In8P3As5 in R3m, neutral phosphorus on the indium site (site 2 of 8), 48-atom cell; HSE; calculated energy gap between occupied and unoccupied states: 0.000 eV
InGa2As2Sb in I-4m2; GGA-PBEsol; calculated energy gap between occupied and unoccupied states: 0.000 eV
GaPSe4 in P-42c, tin dopant on a gallium site, 1 in 4; GW (G₀W₀@HSE06); calculated energy gap between occupied and unoccupied states: 1.045 eV
WSTe in P-6m2, chlorine dopant on a tellurium site, 1 in 8; LDA; calculated energy gap between occupied and unoccupied states: 0.000 eV
CaScCuS2Te in Cmcm, antimony dopant on a tellurium site, 1 in 6; HSE; calculated energy gap between occupied and unoccupied states: 0.000 eV
MgCd3Zn2O6 in Pm, copper dopant on a zinc site (site 1 of 2), 1 in 4; WC; calculated energy gap between occupied and unoccupied states: 0.000 eV
Ga7P4As3 in Cm, germanium dopant on an arsenic site (site 2 of 3), 1 in 9; HSE; calculated energy gap between occupied and unoccupied states: 0.000 eV
NaLa2TaO6 in R3, nitrogen dopant on an oxygen site (site 1 of 2), 1 in 24; HISS; calculated energy gap between occupied and unoccupied states: 3.404 eV; total spin moment m_s of the cell: 1 μB; maximum local spin moment: 0.727 μB
NiPbF6 in R-3, bismuth dopant on a lead site, 1 in 4; HSE; calculated energy gap between occupied and unoccupied states: 0.726 eV; total spin moment m_s of the cell: 7.003 μB; maximum local spin moment: 1.788 μB
UMnO4 in Imma, neutral manganese on the uranium site, 24-atom cell; TASK; calculated energy gap between occupied and unoccupied states: 0.000 eV
Pb5Sn3SSe7 in Pm, neutral lead on the selenium site (site 1 of 7), 32-atom cell; r²SCAN+SOC; calculated energy gap between occupied and unoccupied states: 0.000 eV
PbSnSSe in R3m, neutral sulfur monovacancy (next to 6 Pb), 32-atom cell; HSE; calculated energy gap between occupied and unoccupied states: 0.000 eV
Dion–Jacobson phase CsSr2Nb3O10, neutral oxygen monovacancy (5-fold site), 32-atom cell; HSE; calculated energy gap between occupied and unoccupied states: 0.000 eV
MgAg2SnTe4 in I-4, copper dopant on a silver site (site 2 of 2), 1 in 8; GGA-PBEsol; calculated energy gap between occupied and unoccupied states: 0.109 eV
cubic CaSiO3 perovskite in Pm-3m, Y substituting for Ca, 12.5% Y; HSE; calculated energy gap between occupied and unoccupied states: 0.000 eV
Pb7Se2Te5 in P-1, antimony dopant on a lead site (site 1 of 4), 1 in 14; HSE; calculated energy gap between occupied and unoccupied states: 0.000 eV
Hg3ZnSe2Te2 in R3m, neutral mercury monovacancy (site 3 of 3), 32-atom cell; LDA; calculated energy gap between occupied and unoccupied states: 0.000 eV
CdHg4Te5 in I-4m2; optB88-vdW; calculated energy gap between occupied and unoccupied states: 0.018 eV
Ga5Al2P4As3 in R3m, germanium dopant on an aluminum site (next to 1 As and 3 P), 1 in 6; HSE; calculated energy gap between occupied and unoccupied states: 0.000 eV
β-InSe in P63/mmc, Hf substituting for In, 1 in 16; GGA-PBEsol; calculated energy gap between occupied and unoccupied states: 0.000 eV
Cu2HgSiSe4 in Pmn21, Mo substituting for Cu, 1 in 8; r²SCAN; calculated energy gap between occupied and unoccupied states: 0.000 eV
In3NP2 in I-4m2, sulfur dopant on a phosphorus site, 1 in 10; HSE; calculated energy gap between occupied and unoccupied states: 0.000 eV
InGa3PAs3 in R3m, neutral arsenic on the phosphorus site, 32-atom cell; GGA-PBEsol; calculated energy gap between occupied and unoccupied states: 0.026 eV
wurtzite MgTe, ruthenium dopant on a magnesium site, 1 in 18; GGA-PBEsol; calculated energy gap between occupied and unoccupied states: 0.000 eV